crystal & symmetry & method & result \\
\hline
Mg$_{8}$RhPd$_{2}$ & Immm, #71 & r²SCAN & lightness (L*) 81; a* coordinate in CIELAB color space 7; color parameter b* 2; chroma in the CIE L*a*b* colour space 7 \\
Cs$_{3}$Rb(SeO$_{3}$)$_{2}$ & P$\bar{3}$m1, #164 & r²SCAN+rVV10 & E$_{f}$ -1.65 eV/atom \\